DFT results

Calculations on an In atom (bonded to 6 O; 3.95 Å from the defect) at an O vacancy holding one H (charge +1; as H on metal; the missing O was bonded to 1 In, 1 Ga and 2 Zn; nearest metals Ga at 1.9 Å, In at 2.3 Å, Zn at 2.6 Å, Zn at 3.1 Å and In at 3.6 Å) in amorphous InGaZnO4 with DFT (r2SCAN) (remark: not checked against measurements; a learned potential made the glass; includes a lasting rearrangement of the glass; without the cell's charged background, about 0.2 eV higher per unit of positive charge; with the core hole its sign may differ) yield an initial-state In 1s core-level shift (CLS) from the mean In binding energy in the defect-free film of -0.40 eV and an In 1s binding energy shift in the initial-state approximation, relative to the same atom without the defect of -0.21 eV.